First-principles data

Task: estimate the PBEsol result for TaAsO (P21/c).
Answer: E_form -1.3 eV per atom